Calculated properties

PBEsol gives Ti3MgN2 in P63/mmc a lowest zone-center optical phonon frequency (negative if imaginary) of 52.20 cm⁻¹, a basal-plane resistivity due to electron-phonon scattering at 300 K of 39.90 μΩ·cm, a phonon-limited resistivity along the c axis at 300 K of 34.71 μΩ·cm, an electron-phonon mass enhancement parameter λ of 0.174 and an electron MFP at 300 K of 8.246 nm. vdW-DF2 predicts that Mg2Al2Te4Se in P-3m1 (-0.5% uniaxial strain along [1-100]) has a lowest zone-center optical phonon frequency (negative if imaginary) of -33.85 cm⁻¹. rev-vdW-DF2 gives CdZnBa4 in Cmmm, #65 a lowest zone-center optical phonon frequency (negative if imaginary) of -88.38 cm⁻¹. HSE06 gives Mo3TaW2 in P4mm, #99 a lowest zone-center optical phonon frequency (negative if imaginary) of 91.31 cm⁻¹. PET-OMAD-S (machine-learned potential) predicts that NbHfVC3 in P-3m1, #164 has a lowest zone-center optical phonon frequency (negative if imaginary) of 81.72 cm⁻¹. r2SCAN gives Ba5Sb2OTe in P4/mmm (on the lattice of Ba5Sb2OSe) a lowest zone-center optical phonon frequency (negative if imaginary) of 31.14 cm⁻¹. r2SCAN gives ZrSrSeO6 in P312, #149 a lowest zone-center optical phonon frequency (negative if imaginary) of 70.22 cm⁻¹, an average ε∞ of 3.561, a long-wavelength index of refraction (isotropic average) of 1.887 and a double refraction (ne − no) of -0.261. PBEsol gives AlGa2P2As in Cm, #8 (+1.6% [100] uniaxial strain) a lowest zone-center optical phonon frequency (negative if imaginary) of 64.19 cm⁻¹.